wurtzite AlN, Ge_Al–Va_N complex, charge -2 by r²SCAN (remark: such values missed their lab check, which had only other elements) -> initial-state Al 2p binding-energy shift from the perfect crystal (mean over 2 atoms 3.4 Å from the defect's centre, the lower in value of 2 sorts there) -1.21 eV, initial-state Al 2p binding-energy shift from the perfect crystal (one atom 3.4 Å from the defect's centre, the higher in value of 2 sorts there) -0.79 eV, initial-state Al 2p binding-energy shift from the perfect crystal (one atom 3.6 Å from the defect's centre) -1.17 eV